Mn2S3 (R-3c, no. 167) | DFT (PBEsol) | formation energy: -0.68 eV atom⁻¹
L12 TaCo3 (Pm-3m, no. 221), +0.75% shear strain between [001] and [110] | MS0 | average DOS within approximately ±0.2 eV of the Fermi level: 0.535 states/eV per atom | Fermi velocity averaged over the Fermi surface: 3.228 10⁵ m/s | energy relative to the unstrained structure: 0.406 meV/atom | tangential stress: 1.505 GPa
HgIn4As4Se (R3m, no. 160) | HSE06 hybrid DFT | calculated minimum vertical band gap: 0.275 eV
MgBeZn2Se4 (I-42m) | DFT (PBEsol) | bulk modulus: 63 GPa